Relaxed structures from a DFT study of these cases:
- an Al vacancy with added 3 H near the interface of amorphous Al2O3 on amorphous InGaZnO4
- an Al vacancy near the interface of amorphous Al2O3 on amorphous InGaZnO4

They can include metastable forms and reference structures, such as a clean host or a free molecule. Learned potentials proposed many of the starting structures, and made any amorphous part.

A periodic cell (Al51Ga20H3In20O158Zn20), relaxed in HSE06:
272
Lattice="11 0 0 0 11 0 0 0 25.6374" pbc="T T T"
O 7.565 9.466 0.208
O 0.243 9.901 0.217
Ga 8.299 3.755 0.295
In 2.57 3.949 0.493
Zn 6.906 0.229 0.65
Zn 3.517 0.551 0.656
O 5.689 7.202 0.651
In 9.393 9.071 1.031
Ga 5.672 5.312 1.058
O 8.976 5.325 1.078
In 10.948 6.126 1.141
In 3.562 7.521 1.058
O 1.375 7.712 1.11
O 5.809 3.218 1.163
O 3.821 5.401 1.276
O 3.037 2.202 1.643
O 9.072 2.678 1.602
Zn 10.983 2.875 1.609
O 3.322 9.825 1.589
O 0.371 0.943 1.714
Zn 1.444 9.653 1.808
O 0.917 4.462 2.173
O 5.816 0.287 2.331
O 9.653 7.537 2.496
O 8.79 10.565 2.463
Ga 5.798 2.11 2.559
O 6.363 5.559 2.843
Zn 8.432 5.808 2.927
Ga 10.354 0.283 3.079
O 4.271 7.705 3.06
Ga 2.836 2.012 3.443
Zn 8.854 2.855 3.507
O 0.404 9.724 3.482
In 4.238 9.878 3.475
O 1.054 6.695 3.688
O 7.152 2.075 3.811
O 4.593 2.663 3.878
Ga 10.75 7.969 3.92
Zn 4.986 4.673 3.966
Ga 1.335 4.857 3.966
In 7.357 10.911 4.1
O 2.886 0.35 4.168
O 9.325 4.545 4.242
Zn 2.87 7.096 4.248
In 5.997 7.328 4.255
O 1.622 2.999 4.357
O 6.003 9.387 4.405
O 10.108 1.45 4.479
O 3.203 5.166 4.56
O 7.891 6.891 4.931
O 2.933 8.812 5.106
Zn 1.572 10.162 5.06
Ga 5.72 2.422 5.49
O 6.171 4.229 5.519
O 8.735 10.078 5.459
Zn 0.153 2.946 5.684
O 10.62 8.12 5.708
O 6.589 0.893 5.925
O 0.868 4.92 5.902
In 8.267 5.014 5.924
O 5.038 6.831 6.084
In 2.805 4.068 6.394
In 9.762 0.524 6.471
In 8.638 8.221 6.483
O 4.166 2.366 6.584
Zn 0.282 6.571 6.717
O 0.788 10.723 6.756
In 3.856 8.303 6.895
Zn 2.788 0.949 7.081
O 9.783 2.584 7.058
O 1.534 2.544 7.195
Zn 5.659 5.383 7.333
O 9.38 6.334 7.316
O 4.135 10.405 7.251
O 1.697 7.72 7.638
In 6.393 10.826 7.636
O 7.489 4.428 7.75
O 7.065 8.811 7.711
O 4.007 4.515 8.042
Ga 0.816 9.338 8.005
O 8.468 0.423 8.152
In 8.121 2.567 8.496
Ga 4.434 2.715 8.562
O 6.117 1.936 8.654
In 0.264 3.022 8.801
O 10.165 9.095 8.802
Zn 8.571 5.578 8.986
O 4.212 8.319 8.951
O 3.362 1.176 9.082
O 5.99 6.079 9.213
Ga 3.915 10.212 9.16
O 2.017 9.791 9.395
In 6.331 8.131 9.536
O 0.02 1.149 9.647
O 9.464 3.84 9.634
Zn 2.271 7.584 9.585
O 5.733 10.416 9.666
In 9.435 10.919 9.991
O 1.608 3.954 10.064
Zn 1.752 0.56 10.151
Ga 4.701 5.296 10.254
O 8.399 7.068 10.257
O 4.503 3.438 10.383
Ga 10.024 7.963 10.366
Zn 6.175 1.204 10.519
O 0.517 6.941 10.48
O 8.146 1.52 10.577
O 3.269 6.431 10.727
Ga 2.865 3.128 11.201
O 9.904 9.485 11.453
O 6.031 8.348 11.606
O 2.267 1.49 11.729
In 9.142 2.965 11.656
In 1.109 5.324 11.664
O 3.56 9.356 11.837
Zn 7.355 6.306 11.891
Ga 4.368 7.486 11.909
O 5.422 5.814 11.971
O 5.375 1.001 12.218
O 10.96 3.478 12.378
O 8.139 4.59 12.448
Zn 5.364 10.078 12.377
O 2.754 4.316 12.587
O 10.237 0.816 12.865
Ga 0.97 1.481 12.99
Ga 10.607 9.908 13.175
O 8.183 7.496 13.323
Ga 2.505 9.074 13.309
Zn 4.367 4.902 13.445
O 0.731 8.353 13.433
O 3.493 7.367 13.511
O 0.285 5.666 13.62
Ga 5.936 1.916 13.654
O 7.807 2.113 13.687
H 8.762 6.919 13.831
O 1.434 10.73 13.79
O 5.84 3.714 13.937
Al 7.692 3.956 14.035
Al 0.009 4.002 14.184
O 6.362 10.056 14.169
O 0.97 2.518 14.422
Ga 7.207 8.479 14.51
Al 0.632 7.038 14.609
O 9.535 9.967 14.671
In 9.28 1.131 14.878
O 9.375 3.678 14.896
O 7.379 5.387 15.133
O 3.146 9.27 15.099
Al 3.711 7.507 15.336
O 5.306 1.398 15.36
O 4.147 5.669 15.379
O 5.761 7.55 15.416
O 2.002 6.748 15.616
Al 1.924 10.454 15.569
O 10.264 7.331 15.742
Al 6.175 10.898 15.737
H 8.113 5.53 15.774
O 3.079 3.393 15.864
O 0.668 4.303 16.043
Al 5.792 5.723 16.003
Al 1.416 2.535 16.139
Al 2.473 5.053 16.078
O 8.035 8.574 16.218
Al 9.789 9.045 16.215
O 7.792 0.396 16.253
O 2.232 0.981 16.288
H 9.908 6.598 16.282
O 0.505 9.685 16.341
Al 4.615 2.742 16.41
O 10.527 1.889 16.551
Al 9.742 3.57 16.746
O 5.732 4.079 16.842
O 5.535 9.727 16.878
Al 6.541 8.171 17.068
O 8.917 5.115 17.246
O 8.045 2.814 17.339
O 3.883 7.668 17.309
O 6.58 6.365 17.523
Al 7.284 4.368 17.679
O 2.743 10.182 17.737
Al 7.869 1.165 17.834
O 2.484 5.231 17.847
O 4.305 1.893 17.915
Al 4.174 9.297 17.877
Al 1.014 9.604 18.039
Al 2.65 1.042 18.134
O 1.561 2.577 18.061
Al 2.688 6.88 18.366
O 10.107 9.099 18.402
O 10.36 3.513 18.534
Al 10.881 1.778 18.624
O 1.334 7.975 18.561
O 6.473 0.521 18.691
Al 1.14 4.305 18.65
O 0.844 0.19 18.82
O 9.312 0.807 18.769
O 6.79 8.487 18.803
O 0.12 5.766 18.874
Al 9.454 5.065 19.175
Al 7.212 6.75 19.228
Al 10.672 7.444 19.258
O 7.45 4.752 19.407
O 8.948 6.846 19.386
Al 5.103 1.507 19.482
Al 9.461 10.28 19.623
O 4.553 9.333 19.655
Al 6.375 9.967 19.831
O 3.331 0.892 19.889
O 3.44 6.739 19.958
O 1.867 4.244 20.346
O 0.452 1.897 20.435
O 5.936 6.394 20.426
O 5.959 2.8 20.469
O 7.996 10.19 20.531
Al 0.966 0.182 20.698
Al 6.141 4.619 20.817
Al 4.837 7.769 20.765
O 5.548 0.354 20.904
O 9.77 4.713 20.921
O 2.074 9.757 20.852
Al 3.751 10.48 20.948
O 0.111 7.488 20.979
O 10.456 10.307 21.037
Al 2.936 5.473 21.072
Al 1.279 2.993 21.466
O 6.186 8.805 21.487
O 4.354 4.567 21.66
Al 6.583 1.666 21.821
Al 0.037 5.789 21.783
Al 1.657 8.169 21.766
O 3.598 8.225 22.019
O 8.249 2.344 22.241
O 1.799 6.276 22.153
Al 7.584 9.629 22.15
O 7.18 4.841 22.324
Al 8.874 4.199 22.372
O 0.967 0.453 22.514
O 2.663 2.444 22.501
O 0.409 3.962 22.624
Al 10.594 10.223 22.843
O 3.842 10.929 22.759
Al 4.119 3.349 22.919
O 6.984 0.114 23.019
O 9.053 9.074 22.984
O 5.588 2.384 23.132
O 9.774 5.942 23.065
Al 2.433 0.838 23.293
O 0.753 8.848 23.263
O 5.031 6.457 23.63
Al 4.139 7.917 23.641
Al 6.575 5.758 23.718
Al 9.274 7.458 23.75
Al 5.333 10.841 23.725
Al 8.679 1.721 23.858
O 9.971 0.524 24.16
O 9.298 3.543 24.195
O 7.578 7.165 24.187
O 5.349 9.137 24.246
Al 0.087 3.915 24.316
O 4.041 3.465 24.683
O 2.818 8.056 24.764
O 2.112 0.519 24.95
Al 5.696 2.637 25.022
Al 1.027 8.39 24.999
O 6.686 4.619 25.114
O 5.176 0.807 25.221
O 7.486 1.959 25.173
O 0.988 5.114 25.211
O 10.261 7.651 25.212
Al 6.543 8.217 25.182
O 0.552 2.554 25.322
Al 0.405 0.731 25.477
